CCSD(T)//ωB97X-D3(BJ) predicts that the gas-phase ion-pair formation e⁻ + GaF(NH2) → Ga(NH2)⁺ + F⁻ + e⁻ (remark: not checked against measurements) has a thermochemical threshold at 0 K of 8.75 eV. B2GP-PLYP-D3(BJ)//ωB97X-D3(BJ) predicts that the gas-phase dissociative electron attachment e⁻ + HfCl2(OMe) → HfCl(OMe)⁻ + Cl (remark: not checked against measurements) has a thermochemical threshold at 0 K of 4.42 eV. CCSD(T)//ωB97X-D3(BJ) gives the gas-phase dissociative electron attachment e⁻ + NHSiMe3 → (CH3)2SiNH⁻ + CH3 (parent molecule: trimethylsilylaminyl radical) (remark: not checked against measurements) a thermochemical threshold at 0 K of 1.65 eV. B2GP-PLYP-D3(BJ)//ωB97X-D3(BJ) gives the electron-induced loss of a singly charged hydrogen cation from gas-phase SbHCl2 leaving neutral SbCl2 and 2 free electrons (remark: not checked against measurements) a thermochemical threshold at 0 K of 16.08 eV. CCSD(T)//ωB97X-D3(BJ) gives the electron-induced dipolar dissociation of gaseous CHF2Br into H⁻ and CF2Br⁺ (remark: not checked against measurements) a thermochemical threshold at 0 K of 11.93 eV. B2GP-PLYP-D3(BJ)//ωB97X-D3(BJ) predicts that the gas-phase dissociative electron attachment e⁻ + SiCpH3 → SiCpH2⁻ (rearranged) + H (remark: not checked against measurements) has a thermochemical threshold at 0 K of 2.29 eV. B2GP-PLYP-D3(BJ)//ωB97X-D3(BJ) predicts that the gas-phase ion-pair formation e⁻ + Cu(OtBu) → Cu⁻ + OtBu⁺ (rearranged) + e⁻ (remark: not checked against measurements) has a thermochemical threshold at 0 K of 7.46 eV. B2GP-PLYP-D3(BJ)//ωB97X-D3(BJ) predicts that the gas-phase dissociative ionization e⁻ + CH3CHF2 → CH3CHF + F⁺ + 2 e⁻ (parent molecule: 1,1-difluoroethane) (remark: this method's mean absolute error is over its lab check's limit) has a thermochemical threshold at 0 K of 22.44 eV. CCSD(T)//ωB97X-D3(BJ) gives the gas-phase dissociative electron attachment e⁻ + InEtCl2 → InCl2 + C2H5⁻ (remark: not checked against measurements) a thermochemical threshold at 0 K of 2.76 eV. PBE0-D3(BJ)//ωB97X-D3(BJ) predicts that the gas-phase dissociative electron attachment e⁻ + MgCl(OtBu) → MgCl + OtBu⁻ (remark: not checked against measurements) has a thermochemical threshold at 0 K of 2.19 eV. B2GP-PLYP-D3(BJ)//ωB97X-D3(BJ) predicts that the gas-phase dissociative ionization e⁻ + 2-C4F6 → CF3CCCF2 + F⁺ + 2 e⁻ (parent molecule: hexafluoro-2-butyne) (remark: this method's mean absolute error is over its lab check's limit) has a thermochemical threshold at 0 K of 22.25 eV. r2SCAN-D4//ωB97X-D3(BJ) predicts that the gas-phase dissociative ionization e⁻ + SnMe2(OMe)2 → SnMe(OMe)2⁺ + CH3 + 2 e⁻ (remark: not checked against measurements) has a thermochemical threshold at 0 K of 9.64 eV. B2GP-PLYP-D3(BJ)//ωB97X-D3(BJ) gives the gas-phase dissociative electron attachment e⁻ + Hf(OMe)4(AsH3) → Hf(OMe)3(AsH3)⁻ (rearranged) + OCH3 (remark: not checked against measurements) a thermochemical threshold at 0 K of 4.65 eV. PBE0-D3(BJ)//ωB97X-D3(BJ) predicts that the gas-phase dissociative ionization e⁻ + SiMe(SiH3) → SiMe⁺ + SiH3 + 2 e⁻ (remark: not checked against measurements) has a thermochemical threshold at 0 K of 9.62 eV. ωB97M-V//ωB97X-D3(BJ) gives the gas-phase dissociative electron attachment e⁻ + Zr(SH)2 → Zr(SH) + SH⁻ (remark: not checked against measurements; a ground state's spin is unsure) a thermochemical threshold at 0 K of 1.83 eV. CCSD(T)//ωB97X-D3(BJ) predicts that the gas-phase dissociative electron attachment e⁻ + EtNH2 → NH2CH2CH2 + H⁻ (parent molecule: ethylamine) (remark: not checked against measurements) has a thermochemical threshold at 0 K of 3.58 eV.